Simulation summary

compound	system	functional	remark	result
five-coordinate site of α-AlF₃(011̄2)	ligand transfer F* + BBr3 → Br* + BFBr2, which hands Br to a top Al atom (originally bonded to 5 F), in-plane supercell area: 1.92 nm2	RPBE//r2SCAN+rVV10	not checked against measurements	energy of the lowest-energy bound state located relative to the separated reactants -0.01 eV
InF₃(011̄2)	ligand transfer F* + BCl3 → Cl* + BFCl2, which hands Cl to a top In atom (originally bonded to 6 F), in-plane supercell area: 1.17 nm2	ωB97M-V//r2SCAN+rVV10	not checked against measurements	energy of the lowest-energy bound state located relative to the separated reactants -2.16 eV; E(separated products) − E(most strongly bound state found) 1.21 eV